## a single Cu adatom on bare WC(0001), ending in W
transition-state theory on rev-vdW-DF2 with r2SCAN+rVV10's prefactor results
remark: the same calculation in r2SCAN+rVV10 missed its lab check on barriers
hopping rate per path in the easiest direction at 25 °C: 1.2e+09 s⁻¹
hopping rate per path in the easiest direction at 100 °C: 5.4e+09 s⁻¹
hopping rate per path in the easiest direction at 250 °C: 3.1e+10 s⁻¹
hopping rate per path in the easiest direction at 400 °C: 8.1e+10 s⁻¹

## one adsorbed Si atom on the bare (10-10) surface of AlN
transition-state theory on HSE06//r2SCAN+rVV10 with r2SCAN+rVV10's prefactor results
remark: the same calculation in r2SCAN+rVV10 missed its lab check on barriers
hopping rate per path in the easiest direction at 25 °C: 1.5e+11 s⁻¹

## adsorbed Cu monomer on ML 1T-SnS2
transition-state theory on rev-vdW-DF2 with r2SCAN+rVV10's prefactor results
remark: the same calculation in r2SCAN+rVV10 missed its lab check on barriers
hopping rate per path in the easiest direction at 25 °C: 3100 s⁻¹
hopping rate per path in the easiest direction at 100 °C: 240000 s⁻¹
hopping rate per path in the easiest direction at 250 °C: 3.3e+07 s⁻¹
hopping rate per path in the easiest direction at 400 °C: 5.2e+08 s⁻¹

## a single Ir adatom on Cu(111) under 1.5% of biaxial tension
transition-state theory on PBEsol with r2SCAN+rVV10's prefactor results
remark: not checked against measurements; functionals disagree on its spin
hopping rate per path in the easiest direction at 25 °C: 4.9e+10 s⁻¹